Computed values

rearranged form of bare C54-TiSi2(001), after adsorbing 11.5 I per nm², removal of one surface atom as TiI(g), 1.57 nm² cell / r²SCAN+rVV10 (remark: not checked against measurements; a rebuilt layer, which a real surface needn't reach; an upper bound) / lowest-energy removal cost among the sites examined, any ligands taken off the surface 6.01 eV
H-covered 4H-SiC(0001) face (H:Si = 1:1 in the top layer) after 9.2 H per nm² are replaced by Br, removal of one surface atom as SiBr4(g), 0.98 nm² surface cell / RPBE//r²SCAN+rVV10 (remark: not checked against measurements; a rebuilt layer, which a real surface needn't reach; an upper bound; on the hexagonally stacked one of this polytype's two terraces) / lowest-energy removal cost among the sites examined, any ligands taken off the surface 0.99 eV
hydroxylated anatase TiO$_{2}$(001) with 4.7 terminal OH/nm² after adsorption of 4.7 HF/nm², removal of one surface atom as H2O(g), 1.28 nm² surface cell / RPBE//r²SCAN+rVV10 (remark: not checked against measurements; a rebuilt layer, which a real surface needn't reach; an upper bound) / lowest-energy removal cost among the sites examined, any ligands taken off the surface 0.54 eV
bare rutile SnO$_{2}$(110) after adsorption of 9.3 H per nm², removal of one surface atom as H2O(g), 1.29 nm² surface cell / RPBE//r²SCAN+rVV10 (remark: not checked against measurements; a rebuilt layer, which a real surface needn't reach; an upper bound; sensitive to the slab's thickness) / lowest-energy removal cost among the sites examined, any ligands taken off the surface 0.33 eV